First-principles data

According to HLE16, monoclinic Hg<sub>4</sub>Cd<sub>2</sub>SeTe<sub>5</sub> [Cm] (using the Hg<sub>4</sub>Zn<sub>2</sub>SeTe<sub>5</sub> cell parameters) has a calculated E<sub>g</sub>^dir of 0.462 eV.

According to DFT (LDA), triclinic C<sub>15</sub>H<sub>10</sub>O<sub>2</sub> [P-1] (under an applied pressure of 3 GPa) has a calculated E<sub>g</sub>^dir of 1.565 eV.

At the DFT-r2SCAN level, GaAsAl4N2P4 [Cm] (cell parameters taken from InGaAl4N2P4) shows a calculated E<sub>g</sub>^dir of 1.066 eV.

According to DFT-HSE06, HgZnS2 [P63mc] (on the lattice of HgZnSe2) has a calculated E<sub>g</sub>^dir of 0.841 eV.